Compound; Space group; System; Theory; Calculated band gap [eV]
PtNiCuZn intermetallic; Pmm2; (110) surface, 6.5 Å thick film; DFT-PBE; 0.00